When the reaction Si-Si + H2O → Si-OH + H-Si of one molecule with one Si-Si bond in H$_{12}$Si$_{108}$ model of a-Si:H with 10% H (at a 2.35 Å bond chosen as representative, where the Si under attack is bound to 4 Si and the departing Si to 4 Si, the latter's back bonds at 98°, 100° and 102° to the bond) is calculated with transition-state theory on r2SCAN+rVV10 (remark: not checked against measurements; a learned potential made the glass; other bonds change too; the highest of 3 saddles; no tunnelling or back reaction), the log10 of the attempt frequency in s⁻¹ at 25 °C, including the zero-point energy factor is 15.3, the intrinsic rate constant at 400 °C with the molecule in place at the bond (log10 of the value in s⁻¹) is 7.0, the log10 of the attempt frequency in s⁻¹ at 400 °C, including the zero-point energy factor is 13.8, the intrinsic rate constant at 900 °C with the molecule in place at the bond (log10 of the value in s⁻¹) is 9.5 and the log10 of the attempt frequency in s⁻¹ at 900 °C, including the zero-point energy factor is 13.4. We ran transition-state theory on r2SCAN+rVV10 on the reaction P-O + H2 → P-H + H-O of one molecule with one P-O bond in amorphous phosphosilicate with a 1:8 phosphorus-to-silicon atom ratio (represented by Si$_{32}$P$_{4}$O$_{74}$) (at a representative 1.55 Å P–O bond, attacked P coordinated by 4 O, leaving O by 1 P and 1 Si, P–O–Si angle 145°) (remark: not checked against measurements; the glass is a bond-switching model; the highest of 2 saddles; the H passes by way of another atom; a higher saddle may lie on the way; no tunnelling or back reaction) and found that its log10 of the attempt frequency in s⁻¹ at 25 °C, including the zero-point energy factor is 12.9, its intrinsic rate constant at 400 °C with the molecule in place at the bond (log10 of the value in s⁻¹) is -2.8, its common logarithm of the rate per bond in s⁻¹ at sorption equilibrium with 1 bar of gas at 400 °C is -10.6, its log10 of the attempt frequency in s⁻¹ at 400 °C, including the zero-point energy factor is 12.5, its intrinsic rate constant at 900 °C with the molecule in place at the bond (log10 of the value in s⁻¹) is 3.5 and its common logarithm of the rate per bond in s⁻¹ at sorption equilibrium with 1 bar of gas at 900 °C is -3.4. We ran transition-state theory on r2SCAN+rVV10 on the reaction Si-N + H2 → Si-H + H-N of one molecule with one Si-N bond in hydrogenated a-SiCN containing 39 atom % H (Si$_{36}$N$_{22}$C$_{28}$H$_{54}$ supercell) (one 1.79 Å Si-N bond singled out for a low TS, attacked Si center bearing 1 N and 3 C, outgoing N attached to 3 Si with its other bonds 106° and 115° from the one that breaks) (remark: not checked against measurements; the glass is a bond-switching model; other bonds change too; the highest of 2 saddles; rough, as the saddle's unstable mode wasn't resolved; no tunnelling or back reaction) and found that its log10 of the attempt frequency in s⁻¹ at 900 °C, including the zero-point energy factor is 7.7. We ran transition-state theory on r2SCAN+rVV10 on the reaction Si-C + HF → Si-F + H-C of one molecule with one Si-C bond in OSG network (SiCOH) of composition Si$_{32}$C$_{16}$O$_{48}$H$_{32}$ whose bridging units are 25% CH$_{2}$ (1.86 Å bond selected for a low-energy activated complex, first shell of 2 O and 2 C for the attacked Si, 2 H and 2 Si for the leaving C, Si–C–neighbor angles 105°, 106°, 126°) (remark: not checked against measurements; the glass is a bond-switching model; no tunnelling or back reaction) and found that its log10 of the attempt frequency in s⁻¹ at 25 °C, including the zero-point energy factor is 13.6, its intrinsic rate constant at 400 °C with the molecule in place at the bond (log10 of the value in s⁻¹) is 1.0, its common logarithm of the rate per bond in s⁻¹ at sorption equilibrium with 1 bar of gas at 400 °C is -3.1, its log10 of the attempt frequency in s⁻¹ at 400 °C, including the zero-point energy factor is 12.9, its intrinsic rate constant at 900 °C with the molecule in place at the bond (log10 of the value in s⁻¹) is 5.9 and its common logarithm of the rate per bond in s⁻¹ at sorption equilibrium with 1 bar of gas at 900 °C is 0.6. We ran transition-state theory on r2SCAN+rVV10 on the reaction Si-O + CH3OH → Si-OCH3 + H-O of one molecule with one Si-O bond in carbon-doped oxide (SiCOH) with two CH3 for every three Si (amorphous Si$_{27}$C$_{18}$O$_{45}$H$_{54}$ model) (one typical bond, r = 1.62 Å, θ(Si–O–Si) = 139°, nearest neighbors of attacked Si: 4 O, of leaving O: 2 Si) (remark: not checked against measurements; the glass is a bond-switching model; no tunnelling or back reaction) and found that its log10 of the attempt frequency in s⁻¹ at 25 °C, including the zero-point energy factor is 13.3, its intrinsic rate constant at 400 °C with the molecule in place at the bond (log10 of the value in s⁻¹) is -1.3, its common logarithm of the rate per bond in s⁻¹ at sorption equilibrium with 1 bar of gas at 400 °C is -5.7, its log10 of the attempt frequency in s⁻¹ at 400 °C, including the zero-point energy factor is 12.3, its intrinsic rate constant at 900 °C with the molecule in place at the bond (log10 of the value in s⁻¹) is 4.2 and its common logarithm of the rate per bond in s⁻¹ at sorption equilibrium with 1 bar of gas at 900 °C is -1.4. We ran transition-state theory on r2SCAN+rVV10 on the reaction Si-C + HF → Si-F + H-C of one molecule with one Si-C bond in a-SiOCN (11 at.% H, Si$_{40}$O$_{40}$N$_{18}$C$_{10}$H$_{14}$ supercell) (at a representative 1.86 Å Si–C bond, attacked Si coordinated by 2 O, 1 N and 1 C, leaving C by 2 H and 2 Si at 109°, 110° and 112° to the bond) (remark: not checked against measurements; the glass is a bond-switching model; no tunnelling or back reaction) and found that its log10 of the attempt frequency in s⁻¹ at 900 °C, including the zero-point energy factor is 12.7. We ran transition-state theory on r2SCAN+rVV10 on the reaction Si-H + HCl → Si-Cl + H2 of one molecule with one Si-H bond in hydrogenated amorphous silicon-carbon alloy (a-SiC:H) with 42 at.% H (model composition Si$_{40}$C$_{44}$H$_{60}$) (at one 1.49 Å Si–H bond selected for a low transition-state energy, attacked Si coordinated by 1 H and 3 C, leaving H by 1 Si) (remark: not checked against measurements; the glass is a bond-switching model; no tunnelling or back reaction) and found that its log10 of the attempt frequency in s⁻¹ at 25 °C, including the zero-point energy factor is 13.4, its intrinsic rate constant at 400 °C with the molecule in place at the bond (log10 of the value in s⁻¹) is 6.6, its common logarithm of the rate per bond in s⁻¹ at sorption equilibrium with 1 bar of gas at 400 °C is 0.5, its log10 of the attempt frequency in s⁻¹ at 400 °C, including the zero-point energy factor is 13.2, its intrinsic rate constant at 900 °C with the molecule in place at the bond (log10 of the value in s⁻¹) is 9.4 and its common logarithm of the rate per bond in s⁻¹ at sorption equilibrium with 1 bar of gas at 900 °C is 3.0. When the reaction Ta-O + NH3 → Ta-NH2 + H-O of one molecule with one Ta-O bond in amorphous Ta2O5 (at one 2.04 Å bond picked for a low transition state, with the attacked Ta bonded to 6 O, and the leaving O to 2 Ta at an angle of 159° to the bond) is calculated with transition-state theory on r2SCAN+rVV10 (remark: not checked against measurements; a learned potential made the glass; other bonds change too; rough, as the saddle's unstable mode wasn't resolved; the attacked bond doesn't fully break; a higher saddle may lie on the way; no tunnelling or back reaction), the log10 of the attempt frequency in s⁻¹ at 25 °C, including the zero-point energy factor is 14.9, the log10 of the attempt frequency in s⁻¹ at 400 °C, including the zero-point energy factor is 13.8 and the log10 of the attempt frequency in s⁻¹ at 900 °C, including the zero-point energy factor is 13.5. When the reaction Si-CH3 + H2 → Si-H + CH4 of one molecule with one Si-CH3 bond in amorphous carbon-doped silicon oxide (SiCOH) with a methyl/Si molar ratio of unity (represented by Si$_{22}$C$_{22}$O$_{33}$H$_{66}$) (one representative site, d(Si–C) = 1.85 Å, attacked Si bound to 3 O + 1 C, leaving C to 3 H + 1 Si, ∠Si–C–X = 110°, 111°, 112°) is calculated with transition-state theory on r2SCAN+rVV10 (remark: not checked against measurements; the glass is a bond-switching model; other bonds change too; no tunnelling or back reaction), the log10 of the attempt frequency in s⁻¹ at 900 °C, including the zero-point energy factor is 10.4. We ran transition-state theory on r2SCAN+rVV10 on the reaction Si-O + HF → Si-F + H-O of one molecule with one Si-O bond in amorphous SiO2 of ordinary density, built by bond switching (at one 1.64 Å bond picked for a low transition state, with the attacked Si bonded to 4 O, and the leaving O to 2 Si at an angle of 129° to the bond) (remark: not checked against measurements; the glass is a bond-switching model; the highest of 2 saddles; no tunnelling or back reaction) and found that its log10 of the attempt frequency in s⁻¹ at 25 °C, including the zero-point energy factor is 13.3, its intrinsic rate constant at 400 °C with the molecule in place at the bond (log10 of the value in s⁻¹) is 5.7, its common logarithm of the rate per bond in s⁻¹ at sorption equilibrium with 1 bar of gas at 400 °C is 3.2, its log10 of the attempt frequency in s⁻¹ at 400 °C, including the zero-point energy factor is 12.5, its intrinsic rate constant at 900 °C with the molecule in place at the bond (log10 of the value in s⁻¹) is 8.3 and its common logarithm of the rate per bond in s⁻¹ at sorption equilibrium with 1 bar of gas at 900 °C is 4.2. We ran transition-state theory on r2SCAN+rVV10 on the reaction Si-O + H2O → Si-OH + H-O of one molecule with one Si-O bond in amorphous Si4O5N2 (at one 1.67 Å bond picked for a low product, with the attacked Si bonded to 3 O and 1 N, and the leaving O to 2 Si at an angle of 91° to the bond) (remark: not checked against measurements; a learned potential made the glass; the highest of 3 saddles; rough, as the saddle's unstable mode wasn't resolved; no tunnelling or back reaction) and found that its log10 of the attempt frequency in s⁻¹ at 25 °C, including the zero-point energy factor is 11.8, its intrinsic rate constant at 400 °C with the molecule in place at the bond (log10 of the value in s⁻¹) is 3.2, its common logarithm of the rate per bond in s⁻¹ at sorption equilibrium with 1 bar of gas at 400 °C is 0.5, its log10 of the attempt frequency in s⁻¹ at 400 °C, including the zero-point energy factor is 11.6, its intrinsic rate constant at 900 °C with the molecule in place at the bond (log10 of the value in s⁻¹) is 6.7 and its common logarithm of the rate per bond in s⁻¹ at sorption equilibrium with 1 bar of gas at 900 °C is 2.2. When the reaction Si-O + NH3 → Si-NH2 + H-O of one molecule with one Si-O bond in x = 1.75 composition of a-SiOₓ modeled by Si$_{40}$O$_{70}$ (one typical 1.63 Å bond, attacked Si coordination: 3 O + 1 Si, leaving O coordination: 2 Si, angle at leaving O: 147°) is calculated with transition-state theory on r2SCAN+rVV10 (remark: not checked against measurements; the glass is a bond-switching model; other bonds change too; includes the molecule's move from another atom, where it may react more easily; the attacked bond doesn't fully break; no tunnelling or back reaction), the log10 of the attempt frequency in s⁻¹ at 25 °C, including the zero-point energy factor is 15.1, the intrinsic rate constant at 400 °C with the molecule in place at the bond (log10 of the value in s⁻¹) is -1.3, the log10 of the attempt frequency in s⁻¹ at 400 °C, including the zero-point energy factor is 13.8, the intrinsic rate constant at 900 °C with the molecule in place at the bond (log10 of the value in s⁻¹) is 4.8 and the log10 of the attempt frequency in s⁻¹ at 900 °C, including the zero-point energy factor is 13.4. We ran transition-state theory on r2SCAN+rVV10 on the reaction P-O + H2 → P-H + H-O of one molecule with one P-O bond in Si$_{28}$B$_{6}$P$_{4}$O$_{75}$ glass (a borophosphosilicate with Si, B and P in the atomic proportions 14:3:2) (at a representative 1.56 Å P–O bond, attacked P coordinated by 4 O, leaving O by 1 P and 1 Si, P–O–Si angle 147°) (remark: not checked against measurements; the glass is a bond-switching model; the highest of 2 saddles; the H passes by way of another atom; a higher saddle may lie on the way; no tunnelling or back reaction) and found that its log10 of the attempt frequency in s⁻¹ at 900 °C, including the zero-point energy factor is 8.7. When the reaction B-N + NH3 → B-NH2 + H-N of one molecule with one B-N bond in amorphous SiBCN with 8% H (modelled as Si28B24N54C8H10) (at one 1.58 Å bond picked as typical, with the attacked B bonded to 3 N, and the leaving N to 3 B and 1 Si at angles of 103°, 106° and 136° to the bond) is calculated with transition-state theory on r2SCAN+rVV10 (remark: not checked against measurements; the glass is a bond-switching model; other bonds change too; includes the molecule's move from another atom, where it may react more easily; no tunnelling or back reaction), the log10 of the attempt frequency in s⁻¹ at 25 °C, including the zero-point energy factor is 14.3, the log10 of the attempt frequency in s⁻¹ at 400 °C, including the zero-point energy factor is 13.5 and the log10 of the attempt frequency in s⁻¹ at 900 °C, including the zero-point energy factor is 13.3. When the reaction Si-N + HBr → Si-Br + H-N of one molecule with one Si-N bond in vitreous Si$_{2}$N$_{2}$O (one scissile bond (1.87 Å) chosen for a low-lying product state, attacked Si centre bound to 1 O and 3 N, leaving-group N bound to 3 Si at 89° and 153° to the scissile bond) is calculated with transition-state theory on r2SCAN+rVV10 (remark: not checked against measurements; a learned potential made the glass; no tunnelling or back reaction), the log10 of the attempt frequency in s⁻¹ at 25 °C, including the zero-point energy factor is 13.9, the intrinsic rate constant at 400 °C with the molecule in place at the bond (log10 of the value in s⁻¹) is 3.5, the common logarithm of the rate per bond in s⁻¹ at sorption equilibrium with 1 bar of gas at 400 °C is -8.0, the log10 of the attempt frequency in s⁻¹ at 400 °C, including the zero-point energy factor is 13.3, the intrinsic rate constant at 900 °C with the molecule in place at the bond (log10 of the value in s⁻¹) is 7.5 and the common logarithm of the rate per bond in s⁻¹ at sorption equilibrium with 1 bar of gas at 900 °C is -2.3.